Computed values

Formula, System, Method, Remark, ΔEv relative to wurtzite (anion alignment) [eV], "Conduction-band offset relative to the wurtzite phase, aligned at the anions [eV]"
"layered hexagonal phase of AlN containing lithium at 12.5% and silicon at 25% of the cation sites, constrained to stay flat", "fully relaxed, single Al₃₀Si₁₂Li₆N₄₈ SQS", HSE06 on r2SCAN+rVV10 geometries, not checked against measurements, -0.20, -0.18
zinc blende AlN co-doped with 25% Be and 25% Hf on the cation sites, "fully relaxed, single Al₂₄Be₁₂Hf₁₂N₄₈ SQS", HSE06 on r2SCAN+rVV10 geometries, not checked against measurements, -0.27, -0.79
sphalerite-type ZnS with Mg occupying 33.3% of the cation sublattice, "fully relaxed, single Zn₃₂Mg₁₆S₄₈ SQS", HSE06 on r2SCAN+rVV10 geometries, not checked against measurements, -0.01, -0.07
layered hexagonal (held flat) Al0.67Sc0.33N with C on 4.17% of the anion sites and O on 4.17% of the anion sites, "fully relaxed, single Al₃₂Sc₁₆C₂N₄₄O₂ SQS", HSE06 on r2SCAN+rVV10 geometries, not checked against measurements, 0.92, -0.41